compound, space group, system, method, frequency of the lowest Γ-point optical mode (negative values denote imaginary frequencies) [cm^-1]
SnSSe, P-3m1, "+1.5% biaxial strain in the (0001) plane, other dimensions held", PBE+D3(BJ), 26.73
InAlPAs, P3m1, -1.6% biaxial strain in the (0001) plane, PET-OMAD-S (machine-learned potential), 60.87
cubic antiperovskite Sr3NBi, -, -, r²SCAN, 71.66
In2Te2S, R-3m, -, LDA, -90.50